TlAg3In2S6 [C222]; r2SCAN+rVV10; ρ 5.35 g cm⁻³; cohesive energy per atom 3.40 eV/atom
tetragonal PrBr2 [I4/mmm]; rev-vdW-DF2; ρ 5.83 g cm⁻³; energy relative to competing phases -16 meV atom⁻¹; electronic density of states at the Fermi level N(EF) 0.26 per eV per atom
cubic beryllium nitride; r2SCAN; ρ 2.74 g cm⁻³; energy relative to competing phases -1212 meV atom⁻¹; cohesive energy per atom 5.41 eV/atom; vs measured: density = 2.71 g/cm³ (cubic)
rhombohedral B3AsSe2 [R3m]; r2SCAN+rVV10; ρ 4.76 g cm⁻³; energy relative to competing phases 53 meV atom⁻¹
monoclinic Sc3SiTe2 [C2/m]; r2SCAN; ρ 4.84 g cm⁻³; energy relative to competing phases 3 meV atom⁻¹; cohesive energy per atom 4.75 eV/atom; electronic density of states at the Fermi level N(EF) 0.43 per eV per atom
Sc2Hf3N4 [P-3m1]; r2SCAN; ρ 9.84 g cm⁻³; energy relative to competing phases 11 meV atom⁻¹; cohesive energy per atom 7.03 eV/atom; electronic density of states at the Fermi level N(EF) 0.34 per eV per atom
trigonal PtGe2O6 [P-31m]; r2SCAN; ρ 8.31 g cm⁻³; energy relative to competing phases 77 meV atom⁻¹; cohesive energy per atom 4.73 eV/atom
AlSiSe3 [P-31m]; r2SCAN+rVV10; ρ 4.25 g cm⁻³; energy relative to competing phases 1 meV atom⁻¹; cohesive energy per atom 4.06 eV/atom
cubic Fe3Rh [Pm-3n]; r2SCAN; ρ 8.83 g cm⁻³; energy relative to competing phases 87 meV atom⁻¹; cohesive energy per atom 4.93 eV/atom; electronic density of states at the Fermi level N(EF) 0.49 per eV per atom
cubic CoNi3Si8 [Pm-3m]; r2SCAN; ρ 4.98 g cm⁻³; energy relative to competing phases -18 meV atom⁻¹; cohesive energy per atom 5.07 eV/atom; electronic density of states at the Fermi level N(EF) 0.14 per eV per atom
monoclinic Ge5Se4S [C2/m]; r2SCAN+rVV10; ρ 5.52 g cm⁻³; energy relative to competing phases 92 meV atom⁻¹; cohesive energy per atom 3.58 eV/atom; electronic density of states at the Fermi level N(EF) 0.00 per eV per atom
hexagonal TiTa3B8 [P6/mmm]; r2SCAN; ρ 10.45 g cm⁻³; energy relative to competing phases 30 meV atom⁻¹; cohesive energy per atom 7.32 eV/atom; electronic density of states at the Fermi level N(EF) 0.24 per eV per atom
triclinic Y4Al4O11 [P1]; r2SCAN; ρ 5.23 g cm⁻³; energy relative to competing phases 82 meV atom⁻¹; cohesive energy per atom 6.72 eV/atom
monoclinic Ni3SiO5 [C2/m]; r2SCAN; ρ 5.59 g cm⁻³; energy relative to competing phases 89 meV atom⁻¹; cohesive energy per atom 5.34 eV/atom
cubic MgHfIr2 [Fm-3m]; r2SCAN; ρ 15.25 g cm⁻³; energy relative to competing phases -87 meV atom⁻¹; cohesive energy per atom 6.49 eV/atom; electronic density of states at the Fermi level N(EF) 0.05 per eV per atom
hexagonal TiV2CN2 [P63/mmc]; r2SCAN; ρ 5.83 g cm⁻³; energy relative to competing phases 99 meV atom⁻¹; cohesive energy per atom 6.41 eV/atom; electronic density of states at the Fermi level N(EF) 0.16 per eV per atom